DFT results

r²SCAN on HSE06 geometries run on Si, Au–Sb defect pair (Au_Si–Sb_Si), charge 0, spin 1, about C3v symmetry, nucleus: Si with 4 Si at 2.34 to 2.36 Å, 5.85 Å from the atom with the most spin, mean of 3 alike (remark: the ground state is unsure; the isotropic part lacks core polarization) finished: isotropic ²⁹Si hyperfine coupling a = -7.27 MHz, axial ²⁹Si hyperfine coupling b (A∥ = a + 2b) = -1.44 MHz
hybrid DFT (HSE06) run on HfSiO4 (I41/amd), N on O's site next to Si on Hf's site, charge -2, spin 1/2, about C1 symmetry, nucleus: Si with 1 N at 1.68 Å and 2 O at 1.77 to 1.79 Å, part of the defect and with the most spin (remark: the isotropic part lacks core polarization) finished: isotropic ²⁹Si hyperfine coupling a = -2092 MHz, axial ²⁹Si hyperfine coupling b (A∥ = a + 2b) = -59.3 MHz
PBEsol on HSE06 geometries run on 4H-SiC (P63mc), Os on Si's site, 4H polytype, charge -1, spin 1/2, on the hexagonal site of Si, about Cs symmetry, nucleus: Si with 4 C at 1.85 to 1.90 Å, 3.09 Å from the atom with the most spin, mean of 2 alike (remark: the isotropic part lacks core polarization) finished: isotropic ²⁹Si hyperfine coupling a = -19.8 MHz, axial ²⁹Si hyperfine coupling b (A∥ = a + 2b) = -1.22 MHz
r²SCAN on HSE06 geometries run on alpha-quartz SiO2 (P3_221), Sn–Zr defect pair (Sn_Si–Zr_Si), charge +1, spin 1/2, about C1 symmetry, nucleus: Si with 4 O at 1.61 to 1.62 Å, 4.73 Å from the atom with the most spin (remark: the isotropic part lacks core polarization) finished: isotropic ²⁹Si hyperfine coupling a = 0.81 MHz, axial ²⁹Si hyperfine coupling b (A∥ = a + 2b) = -0.09 MHz
PBEsol on HSE06 geometries run on β-Si3N4 (P63/m), Ge on Si's site next to Mg on Si's site, charge -1, spin 1/2, about Cs symmetry, nucleus: Si with 4 N at 1.65 to 1.77 Å, 3.48 Å from the atom with the most spin, mean of 2 alike (remark: the isotropic part lacks core polarization) finished: isotropic ²⁹Si hyperfine coupling a = 3.73 MHz, axial ²⁹Si hyperfine coupling b (A∥ = a + 2b) = -0.39 MHz
r²SCAN on HSE06 geometries run on zinc-blende SiGe (F-43m), Ni on Si's site, an ordered alloy, charge -2, spin 1, about C3v symmetry, nucleus: Si with 4 Ge at 2.40 to 2.41 Å, 3.87 Å from the atom with the most spin, mean of 6 alike (remark: the isotropic part lacks core polarization) finished: isotropic ²⁹Si hyperfine coupling a = -15.8 MHz, axial ²⁹Si hyperfine coupling b (A∥ = a + 2b) = -1.64 MHz